First-principles data

YAlTeO6 in P-31c, Al on Te's site
functional: r2SCAN with HSE06 band edges
remark: further charges may be stable
number of unpaired electrons (q = 0): 3
number of unpaired electrons (q = -2): 1
number of unpaired electrons (q = -3): 0.00

beta-HfMo2O8, F_O defect, 8f lattice site located at 0.09, 0.11, 0.58
functional: r2SCAN with HSE06 band edges
remark: further charges may be stable
number of unpaired electrons (q = +1): 0.00
number of unpaired electrons (q = 0): 1

La3SbO3 in C2/m, O vacancy, site 4i at 0.31 0 0.59
functional: r2SCAN with HSE06 band edges
number of unpaired electrons (q = +1): 1
number of unpaired electrons (q = 0): 2
number of unpaired electrons (q = -1): 3
number of unpaired electrons (q = -2): 0.00

Sr5Ti2N6 in C2/c, no. 15, N_i defect
functional: r2SCAN with HSE06 band edges
number of unpaired electrons (q = 0): 1
number of unpaired electrons (q = -1): 0.00
number of unpaired electrons (q = -3): 0.00

sapphire (Al2O3), Sb_Al defect
functional: r2SCAN with HSE06 band edges
remark: further charges may be stable
number of unpaired electrons (q = +2): 0.00
number of unpaired electrons (q = 0): 0.00
number of unpaired electrons (q = -1): 1
number of unpaired electrons (q = -2): 0.00

ordered Ga0.5Al1.5O3 in R-3, no. 148, Cl_O defect, 18f lattice site located at 0.0, 0.31, 0.13
functional: r2SCAN with HSE06 band edges
number of unpaired electrons (q = +1): 0.00
number of unpaired electrons (q = 0): 1
number of unpaired electrons (q = -1): 0.00

spurrite (Ca5Si2O8(CO3)), Li_Ca defect, 4e (0.33, 0.01, 0.13)
functional: r2SCAN with HSE06 band edges
remark: further charges may be stable
number of unpaired electrons (q = 0): 1
number of unpaired electrons (q = -1): 0.00

Tl2HfSe3 in P21/m, no. 11, V_Se defect, 2e (0.13, 0.25, 0.69)
functional: r2SCAN+rVV10 with HSE06 band edges
remark: further charges may be stable
number of unpaired electrons (q = +2): 0.00
number of unpaired electrons (q = +1): 1
number of unpaired electrons (q = 0): 0.00

Ba3(BO3)P in P63/mmc, O vacancy
functional: r2SCAN with HSE06 band edges
remark: further charges may be stable
number of unpaired electrons (q = +2): 0.00
number of unpaired electrons (q = +1): 1
number of unpaired electrons (q = 0): 0.00

Rb2Cu2TiS4 in P42/mcm, no. 132, S_i defect
functional: r2SCAN with HSE06 band edges
number of unpaired electrons (q = +1): 1
number of unpaired electrons (q = 0): 0.00
number of unpaired electrons (q = -1): 1

ilmenite-type LiNbO3, Li_Nb defect
functional: r2SCAN with HSE06 band edges
remark: further charges may be stable
number of unpaired electrons (q = +4): 2
number of unpaired electrons (q = +3): 1
number of unpaired electrons (q = +2): 0.00
number of unpaired electrons (q = +1): 1
number of unpaired electrons (q = 0): 0.00
number of unpaired electrons (q = -4): 0.00

Bi2Ti4O11 in C2/c, no. 15, N_O defect, 8f lattice site located at 0.18, 0.26, 0.72
functional: r2SCAN with HSE06 band edges
number of unpaired electrons (q = +3): 2
number of unpaired electrons (q = +2): 1
number of unpaired electrons (q = +1): 0.00
number of unpaired electrons (q = -1): 0.00